Simulation summary

| formula | symmetry | system | functional | remark | result |
|---|---|---|---|---|---|
| amorphous indium-gallium oxide (2:1 In:Ga) | - | O atom (neighbours Ga at 1.91 Å (which has 4 O), In at 2.12 Å (5 O), In at 2.21 Å (5 O), In at 2.31 Å (6 O); 2.32 Å from the defect) at an O vacancy (charge 0; the missing O was bonded to 4 In; nearest metals In at 1.7 Å, In at 1.9 Å, In at 2.3 Å, In at 2.4 Å and Ga at 3.5 Å) | LAK on r2SCAN geometries | such values missed their lab check; a learned potential made the glass; it may ionize in a larger cell | quadrupole coupling C_Q of ¹⁷O 2.43 MHz; field-gradient asymmetry η 0.26 |
| CoSi | P213 | I trapped at a vacancy of Co, I next to 6 Co and 7 Si, one Si atom moved from its own site to a site of Co | RPBE on rescaled r2SCAN geometries | not checked against measurements; the small cell strains the interstitial, raising its energy | binding energy of interstitial I to the vacancy (positive if they attract, without zero-point energy) 3.27 eV; binding energy of interstitial I to the vacancy (positive if they attract, with zero-point energy from r2SCAN) 3.26 eV |